Crystal	System	Functional	Remark	Log10 of the uptake rate on Ru(0001) over that on SiOCH (150 °C)
bare Ru(0001) versus methylated amorphous SiO2 (SiOCH model) with 2.8 Si-CH3 per nm² and 1.4 OH per nm²	initial uptake of tricarbonyl(trimethylenemethane)ruthenium after the inhibitor 1,2,4-triazole (100 Pa; a full layer wherever it stays), precursor pressure at the surface 10 Pa	transition-state theory on r2SCAN+rVV10 (no better than guessing on published processes)	this method missed its lab check on sticking probabilities; first steps on ideal surfaces, not a film's selectivity; one patch of a glass that a learned potential made; the slab may have a lower form; this approach missed its lab check on selectivity; uptake on Ru(0001) may be too high; uptake on SiOCH may be too low	4.8